Simulation summary

GGA-PBE gives Co₄Hf₄Si₇ (space group I4/mmm) (+2% (001) biaxial strain) a strain along the (001) plane normal of -0.901 %.